{"formula": "TaW₃S₃Se₅", "sg": "P3m1, no. 156", "xc": "TASK", "average DOS within approximately ±0.4 eV of the Fermi level [states/eV per atom]": 0.181}
{"formula": "Pb₄Fe₃O₈F", "sg": "P4/mmm, no. 123", "case": "pressure: 3 GPa", "xc": "PBEsol", "average DOS within approximately ±0.4 eV of the Fermi level [states/eV per atom]": 0.422, "spin polarization near the Fermi level [%]": -66.79, "max. atomic spin moment ms [Bohr magnetons]": 3.305}
{"formula": "ZnMoSe₄", "sg": "P2/c, no. 13", "xc": "TASK", "average DOS within approximately ±0.4 eV of the Fermi level [states/eV per atom]": 0.369}
{"formula": "TiWAl10", "sg": "P312", "case": "+1.5% biaxial strain in the (0001) plane", "xc": "rVV10", "average DOS within approximately ±0.4 eV of the Fermi level [states/eV per atom]": 0.513}
{"formula": "HfFe₂B₂", "sg": "I4/mmm, no. 139", "case": "biaxially strained by +1.5% in the (001) plane", "xc": "LDA", "average DOS within approximately ±0.4 eV of the Fermi level [states/eV per atom]": 0.759, "max. atomic spin moment ms [Bohr magnetons]": 0.942, "strain energy Es [meV/atom]": 6.490, "average in-plane stress (tensile positive) [GPa]": 6.739}
{"formula": "TaV₃B₄", "sg": "P-1, no. 2", "xc": "BEEF-vdW", "average DOS within approximately ±0.4 eV of the Fermi level [states/eV per atom]": 0.323}
{"formula": "WTiMo₂Se₈", "sg": "Imm2, no. 44", "xc": "r²SCAN+rVV10", "average DOS within approximately ±0.4 eV of the Fermi level [states/eV per atom]": 0.293}
{"formula": "ZrVN₂", "sg": "P3m1, no. 156", "case": "under biaxial strain of +2% in the (0001) plane, other dimensions fixed", "xc": "PBEsol", "average DOS within approximately ±0.4 eV of the Fermi level [states/eV per atom]": 0.651, "strain energy Es [meV/atom]": 13.56, "average in-plane stress (tensile positive) [GPa]": 10.20}